Simulation summary

| formula | symmetry | system | theory | remark | result |
|---|---|---|---|---|---|
| SrNi2Si2N (100) surface | I4/mmm, #139 | 9.5 Å slab | vdW-DF-cx | - | near-Fermi-level density of states (DOS, window half-width ≈ 0.2 eV) 0.485 states/eV per atom |
| Au4Cu4Sn | I4/m | (001) surface, 8.7 Å film | GGA-PBEsol | - | surface energy γ 1.01 J m-2 |
| LaCoNiAs2 | Cmme, #67 | - | r²SCAN | - | near-Fermi-level density of states (DOS, window half-width ≈ 0.4 eV) 0.569 states/eV per atom |
| CrTe2I | C2/m, #12 | 2D form, 2 monolayers | HSE06+D3(BJ) | - | conduction band minimum below the vacuum level 4.41 eV |
| FePt3Cu2 (010) surface | Cmmm, #65 | 17.5 Å slab | EAM (force field) | - | surface energy γ 2.62 J m-2 |
| rock-salt plutonium monobismuthide (110) surface | - | 11.1 Å slab | LDA | not the ground state | workfunction 3.90 eV |
| MgCd3ZnTe5 | R3m | (11-20) surface, 9.0 Å film | GGA-PBEsol | - | ionization energy 5.39 eV |
| Bi8TeSe3S2 | Pm, #6 | - | PBEsol+D3(BJ) | - | theoretical E_gap 0.00 eV |
| In4Al3Sb7 | Imm2, #44 | - | HSE06 | - | theoretical largest energy gap near the Fermi level 1.036 eV; theoretical energy gap between occupied and unoccupied states 1.036 eV |
| Mo3IrPt2 (100) surface | P2/m, #10 | 4.9 Å slab | v2-sregTM | - | near-Fermi-level density of states (DOS, window half-width ≈ 0.2 eV) 0.804 states/eV per atom |
| KHBr2 (11-20) surface | P6_3/mmc, #194 | 10.2 Å slab | HSE06 | - | height difference between the highest and lowest nuclei in the film 7.936 Å; shortest interatomic distance 1.692 Å |
| Mg4Pt2GaSi (11-20) surface | P-6m2, #187 | 6.5 Å slab | HSE06 | doubtful: it includes the strain energy of another functional's geometry | surface energy γ 1.22 J m-2 |
| LaCu4Ga | F-43m, #216 | substitutional Zn impurity at the Cu site, site fraction 1/16 | MACE-MPA-0 (machine-learned potential) | - | energy of substitution 0.02 eV |
| WCo4Al (10-10) surface | P-3m1, #164 | 4.0 Å slab | BLYP+SOC | doubtful: it includes the strain energy of another functional's geometry | surface energy γ 1.64 J m-2 |
| Sc4AuSe3 (110) surface | P2/c, #13 | 9.8 Å slab | optB88-vdW | - | near-Fermi-level density of states (DOS, window half-width ≈ 0.2 eV) 0.803 states/eV per atom |
| Mo2GaC MAX phase | P6_3/mmc, #194 | substitutional Si impurity at the Ga site, site fraction 1/8 | GGA-PBEsol | - | near-Fermi-level density of states (DOS, window half-width ≈ 0.4 eV) 0.569 states/eV per atom |